DFT results

| Compound | Symmetry | Case | Theory | Remark | Result |
|---|---|---|---|---|---|
| YbNi4Cd | F-43m | -1% biaxial strain in the (111) plane | SevenNet-0 (machine-learned potential) | - | strain energy 1.865 meV/atom; average in-plane normal stress (+ tensile, − compressive) -2.215 GPa |
| tetragonal Ru2ZrHfSb2 | #115 | +2.4% uniaxial strain along [110] | MACE-MPA-0 (machine-learned potential) | - | strain energy 6.625 meV/atom; uniaxial stress (+ tensile, − compressive) 4.139 GPa |
| CuAu-ordered copper indium sulfide | - | -0.5% biaxial strain in the (001) plane | LDA | - | strain energy 0.273 meV/atom; average in-plane normal stress (+ tensile, − compressive) -0.431 GPa |
| tetragonal magnesium boron nitride | #123 | +1.2% shear strain between [110] and [001] | rSCAN | - | strain energy 0.148 meV/atom; shear component of the stress tensor 0.368 GPa |
| orthorhombic Zn2Cd2S3Se | #35 | +3.6% uniaxial strain along [010], other dimensions held | Stillinger-Weber (force field) | - | strain energy 11.42 meV/atom; uniaxial stress (+ tensile, − compressive) 4.323 GPa |
| CoPt2Ni | P2/m | -1.2% biaxial strain in the (001) plane | EAM (force field) | - | strain energy 4.169 meV/atom; average in-plane normal stress (+ tensile, − compressive) -4.413 GPa |
| orthorhombic ZnPt2Rh | #65 | -1.5% biaxial strain in the (001) plane | HSEsol | doubtful | strain energy 7.559 meV/atom |
| triclinic SnCdCuAgSeS3 | #1 | +3% biaxial strain in the (010) plane, other dimensions held | LDA | - | strain energy 19.13 meV/atom; average in-plane normal stress (+ tensile, − compressive) 4.291 GPa |
| cubic spinel cadmium indate | - | -1% biaxial strain in the (110) plane | r²SCAN | - | strain energy 1.924 meV/atom; average in-plane normal stress (+ tensile, − compressive) -2.212 GPa |
| MgCa2F6 | P-31m | -1.5% uniaxial strain along [0001] | LDA | - | strain energy 0.674 meV/atom; uniaxial stress (+ tensile, − compressive) -0.761 GPa |
| wurtzite boron phosphide | - | +1% biaxial strain in the (10-10) plane | GFN1-xTB (tight binding) | - | strain energy 3.015 meV/atom; average in-plane normal stress (+ tensile, − compressive) 3.961 GPa |
| cubic aluminum nitride | #216 | +2.25% shear strain between [110] and [001] | PBEsol | - | strain energy 2.974 meV/atom; shear component of the stress tensor 4.033 GPa |